Task: estimate the r²SCAN+rVV10 with HSE06 band edges result for S vacancy in orthorhombic GeS (space group Pnma) (in the growth that favours it most) (remark: further charges may be stable).
Answer: formation energy at the VBM for charge state +2 0.98 eV, formation energy at the VBM for charge state +1 1.33 eV, formation energy at the VBM for charge state 0 1.83 eV, formation energy at the VBM for charge state -1 2.83 eV and formation energy at the VBM for charge state -2 3.98 eV

Task: estimate the r²SCAN with HSE06 band edges result for an O self-interstitial in orthorhombic Y₂Mo₃O₁₂ (space group Pba2).
Answer: double donor level (2+/+) above Ev 0.51 eV, double donor level (2+/+) below Ec 4.52 eV, donor level (+/0) above Ev 1.54 eV, donor level (+/0) below Ec 3.50 eV, transition level (0/2-) above Ev 2.98 eV and transition level (0/2-) below Ec 2.05 eV

Task: estimate the r²SCAN result for a (110) slab of orthorhombic CsNbB₂O₆ (space group Pmn2₁) (terminated by a half-occupied layer of O over B, a half-occupied layer of O and O).
Answer: calculated surface bandgap Eg 3.07 eV

Task: estimate the r²SCAN result for the (100) surface of Ti6ZnBi (space group Pm-3) (ending in Ti over Ti2Zn and, on the other side, ending in Ti2Bi over Ti).
Answer: mean surface excess energy per unit area 1.53 J m⁻² and average of the principal surface stresses (mean of both faces, tension positive) 1.5 N/m